DFT results

compound & case & theory & remark & ¹⁷O QCC (C_Q) [MHz] & electric field gradient asymmetry parameter \\
\hline
amorphous In-Zn oxide (In:Zn = 1:5) & O atom (bonded to 4 Zn; 2.59 Å from the defect) at an O vacancy holding one H (charge -1; as H on metal; the missing O was bonded to 4 Zn; nearest metals Zn at 1.7 Å, Zn at 1.8 Å, Zn at 1.9 Å, Zn at 2.1 Å and Zn at 3.2 Å) & DFT-r2SCAN & such values missed their lab check; a learned potential made the glass; it may ionize in a larger cell; metals trap two of the electrons, and in HSE06 such forms are almost never as stable as charge +1; the sign means little, as η is near 1 & -2.26 & 0.92 \\